Computed values

Within SevenNet-0 (machine-learned potential), TaMoPt₆ (space group No. 187) is found to have a volume of 16 Å³/atom. Within r²SCAN, CaMg3La2 (space group P4/mmm) is found to have a volume of 32 Å³/atom.